Simulation summary

At the binary-encounter-Bethe (BEB) theory on G0W0 levels//ωB97X-D3(BJ) level, gaseous IrHCl3 (name: trichlorohydridoiridium) (remark: not checked against measurements) shows an electron-impact ionisation rate coefficient for Maxwellian electrons at kT = 2 eV of 3.9e-16 m³/s, an electron-impact ionisation rate coefficient for Maxwellian electrons at kT = 3 eV of 3.4e-15 m³/s, an electron-impact ionisation rate coefficient for Maxwellian electrons at kT = 5 eV of 2.3e-14 m³/s and an electron-impact ionisation rate coefficient for Maxwellian electrons at kT = 10 eV of 1.2e-13 m³/s.
At the DD-PBE0 on HSE06 geometries level, the Al–N complex (Al_Hf–N_O) in polar orthorhombic hafnium(IV) oxide in Pca2_1, orthorhombic (charge +3, spin 1/2, on the O site with 3 Hf at a mean 2.10 Å, about C1 symmetry, nucleus: Hf with 7 O at 2.09 to 2.25 Å, 3.17 Å from the atom with the most spin) (remark: the electron may be partly the host's own) shows an atomic spin population (Voronoi partitioning) of 0.005 electrons.
According to HSE06 on r²SCAN geometries, an O atom (bonded to 1 In and 3 Zn; 2.69 Å from the defect) at an O vacancy holding two H (charge 0; as two H on metals; the missing O was bonded to 2 In and 2 Zn; nearest metals Zn at 2.1 Å, Zn at 2.1 Å, In at 2.2 Å, In at 2.8 Å and Zn at 3.2 Å) in amorphous In-Zn oxide (In:Zn = 1:5) (remark: such values missed their lab check; a learned potential made the glass; the sign means little, as η is near 1) has a ¹⁷O quadrupolar coupling constant C_Q of -1.55 MHz.
According to HSE, F on O's site next to Y on Ge's site in alpha-quartz GeO2 in P3121 (in its lowest form at each charge) (remark: the supercell may bias an open shell's anisotropy; not checked against measurements) has a slope of defect formation energy vs. (001) biaxial tensile strain, charge state +1, Fermi level at VBM of -60 meV/%, a strain derivative of the defect formation energy for uniaxial stress along [100] (tensile strain positive), charge state +1, EF at the VBM, minimum over defect orientations of -61 meV/% and a formation energy change per unit tensile strain under [100] uniaxial stress, highest value over orientations, q = +1, EF at the valence band maximum of 27 meV/%.
At the HISS level, an As vacancy in the interfacial region of pseudomorphic In0.5Ga0.5As on InP(001) (at a depth of 6.6 Å in the In0.5Ga0.5As from interface 1, with 2 Ga + 2 In as nearest neighbors) (remark: one site in one model; one charge is only metastable; the same calculation in HSE06 missed its lab check) shows an ε(+3/+1) − E_VBM, In0.5Ga0.5As of -0.08 eV, an ε(+2/+1) − E_VBM, In0.5Ga0.5As of -0.36 eV and an ε(+1/0) − E_VBM, In0.5Ga0.5As of 0.99 eV.
At the HSE level, a missing oxygen atom with 2 added fluorine atoms near the interface of Al2O3 with the cation-terminated In0.5Ga0.5As(001) substrate (0.1 Å into the In0.5Ga0.5As from interface 1, its upper cation-terminated (001) face against Al2O3) (remark: one site in one model) shows a M_tot (spin) for charge state 0 of 0.00 μB.
At the r²SCAN level, an O atom (bonded to 1 Ga and 2 Zn at 1.79 to 1.95 Å) in a-GaZnO (Ga:Zn = 1:1) (defect-free, melt-quenched sample 3) (remark: such values missed their lab check; a learned potential made the glass) shows a ¹⁷O quadrupolar coupling constant C_Q of 4.17 MHz and an EFG asymmetry parameter η of 0.56.
At the harmonic transition-state theory on r²SCAN+rVV10//rev-vdW-DF2 level, dissociation of one N(CH3)2 ligand from adsorbed Al(N(CH3)2)3, giving Al(N(CH3)2)2* and N(CH3)2*, on Al/Sc-terminated Al3Sc(111) at an I precoverage of 5.4 nm⁻² (in-plane cell area 2.03 nm²) (remark: the same calculation in rev-vdW-DF2 missed its lab check on clean surfaces' barriers; any barrier to entering the layer is left out; may be too fast, as any rise to the separated fragments isn't counted) shows a log10 of the probability of reaction per impinging gas molecule at 300 °C, provided the layer does not block it of -7.4.